DFT results

m-HfO₂, O vacancy (VO), charge -2, spin 1, on the O site with 4 Hf at a mean 2.20 Å, about C1 symmetry, nucleus: Hf with 6 O at 2.06 to 2.28 Å, 3.86 Å from the atom with the most spin by DD-PBE0 on HSE06 geometries (remark: hardly checked against measurements for such a metal; the ground state is unsure; the orbital term is left out, and may be large; the isotropic part lacks core polarization) → isotropic component of the ¹⁷⁷Hf hyperfine tensor 22.3 MHz, ¹⁷⁷Hf anisotropic hyperfine parameter b (A∥ = a + 2b) 2.52 MHz